Computed values

[HSE06 with r2SCAN's spin-orbit shift] Mo0.5W0.5Se2 on PtSSe: calculated energy gap of PtSSe = 2.111 eV, calculated energy gap of Mo0.5W0.5Se2 = 1.759 eV
[r2SCAN+rVV10] BeO2H2(011) on tetragonal germanium dioxide (100): work of separation (WoS) = 0.95 J/m2, minimum atom–atom distance between film and substrate = 1.48 angstrom, interfacial dipole energy = -1.31 eV
[dielectric-dependent PBE0] film of a-Hf0.6Si0.4O1.45N0.36 on gallium nitride (remark: a learned potential made the glass): calculated insulator bandgap Eg = 5.738 eV
[r2SCAN meta-GGA] a-HfSiO4–crystalline HfTiN2 interface (remark: a learned potential made the glass; this method failed its lab check): effective workfunction Φ_eff = 3.670 eV
[r2SCAN+rVV10 with HSE06 band edges] Pnma YF3(010) on Fm-3m SrS(100): hole barrier from YF3 into SrS = -5.59 eV, electron barrier from SrS into YF3 = 1.30 eV
[r2SCAN+rVV10 with HSE06 band edges] YPt3(110)/La2TiO5(100) contact (remark: this method failed a lab check: a barrier's change between two metals on one substrate): electron injection barrier = 1.38 eV, hole injection barrier = 3.72 eV
[a dielectric-dependent hybrid + SOC] β-AlIn0.5Ga0.5O3/β-Al0.25In0.25Ga1.5O3 heterostructure, strained to β-AlIn0.5Ga0.5O3 (−201) (remark: this method failed a lab check: barrier for holes): hole barrier from β-AlIn0.5Ga0.5O3 into β-Al0.25In0.25Ga1.5O3 = 0.057 eV
[r2SCAN+rVV10] zirconium carbide (100) on rhombohedral germanium telluride (11-20) (remark: this method failed a lab check: work of separation): work of separation (WoS) = 1.23 J/m2